crystal, symmetry, functional, remark, net magnetic moment μ [μ_B/atom]
TiRbF₄, "P4/mmm, #123", r2SCAN+U, -, 0.00
CuBiF₆, "P4₂/m, #84", r²SCAN, -, 0.00
SnPtDy, "P-62m, #189", r²SCAN, 4f moments left out, 0.00
AuCsTe, "P6₃/mmc, #194", r2SCAN+rVV10, -, 0.00
NbY₂SiN₅, "P4/nmm, #129", HSE, -, 0.00
SiNF, "Pca2₁, #29", optB86b-vdW, -, 0.00
Sn₂MnZnO₆, "R3, #146", r2SCAN+U, -, 0.00
Ga₂SrTe₄, "Cccm, #66", r²SCAN, -, 0.00